Simulation summary

amorphous InGaZnO4 (cooled at 3 K/ps), Zn atom (bonded to 4 O at 1.91 to 2.00 Å), defect-free, quenched sample 6
functional: r2SCAN with semicore states
remark: such values missed their lab check; a learned potential made the glass
electric quadrupole interaction constant C_Q(⁶⁷Zn): -17.0 MHz

reaction Al(N(CH3)2)3* → Al(N(CH3)2)2* + N(CH3)2* on Al-terminated θ-CuAl2(001) precovered with 2.2 acac per nm², 1.83 nm² cell, acac: acetylacetonate
functional: harmonic transition-state theory on RPBE//rev-vdW-DF2
remark: the surface itself rearranges; the layer rearranges into a higher form than its reference, and a lower one may exist; the layer has a lower arrangement that the search missed; may be too fast, as any rise to the separated fragments isn't counted; the reactant is unbound in this method, so this means little
log10 of the forward rate constant in s⁻¹ at 200 °C: 3.7
log10 of the forward rate constant in s⁻¹ at 300 °C: 5.3
log10 of the forward rate constant in s⁻¹ at 400 °C: 6.5

α-cristobalite SiO2(101) with 4.9 single silanols per nm², band of the O-H stretch of weakly hydrogen-bonded OH bonded to Si (the lower in wavenumber of 2 such; 2 modes per cell) at the reacting site before the step O-H* + HfCl4 → O-HfCl3* + HCl, 1.6 nm² cell
functional: DFT-PBEsol
remark: such values missed their lab check in r2SCAN+rVV10
intensity-weighted mean harmonic frequency: 3491 cm⁻¹

4H-SiC, P at the Si position adjacent to Mg at the Si position (PSi–MgSi), 4H structure, defect charge +1, electron spin 1, pair of quasicubic Si lattice sites, roughly C1 symmetry
functional: DFT-HSE06
total spin-up minus spin-down population of the C atoms: 1.83 electrons
total spin-up minus spin-down population of the Mg atoms: 0.10 electrons
total spin-up minus spin-down population of the P atoms: 0.00 electrons
total spin-up minus spin-down population of the Si atoms: 0.06 electrons

HfSiO4 [I41/amd], interstitial H adjacent to N at the O position (H_i–N_O), charge +2, atom: Hf with 7 O at 2.01 to 2.43 Å and 1 N at 2.20 Å, 2.2 Å from the defect
functional: DFT-r2SCAN
ground-state Bader charge of Hf: 2.67 e
Hf Bader charge variation ΔQ with respect to the perfect lattice: -0.07 e

interstitial Ge in a-C:H (36 at.% H), charge state 0, averaged over cells
functional: DFT-r2SCAN
remark: not checked against measurements; the glass is a bond-switching model; an electronic state is unsure; a lower path may be missing; the glass settles at the lowest site, which raises the barrier
migration energy barrier to a distance of 10 Å, referenced to the lowest site: 2.65 eV

transition state in the aqueous oxidation of the Si-Si bond of Si(OH)3-SiH2BH3⁻ (a cluster model of boron-doped silicon) by H2O2, 3 further explicit waters, etchant at 1 mol/L, one-step oxidation; at this point: 2 Si-O bonds form, Si-Si breaks, O-O breaks and 3 H transfers
functional: ωB97M-V/SMD//B3LYP-D4
Wiberg bond index (WBI) for the Si-Si bond to the departing group: 0.73
IAO-derived charge of the silicon center: 1.54 e
intrinsic atomic orbital (IAO) charge of the departing silicon: 0.24 e
Wiberg bond order of the Si–O bond being formed: 0.52

wurtzite ZnO, Cr at the Zn position (CrZn), charge +1, spin 3/2, about Cs symmetry, nucleus: Zn with 4 O at 1.95 to 1.99 Å, 3.32 Å from the atom with the most spin, mean of 2 alike
functional: DFT-HSE06
remark: the isotropic part lacks core polarization
zinc-67 hyperfine interaction along the principal axis of weakest coupling: 2.66 MHz
⁶⁷Zn principal hyperfine coupling constant (intermediate in magnitude): 2.96 MHz
zinc-67 hyperfine interaction along the principal axis of strongest coupling: 3.48 MHz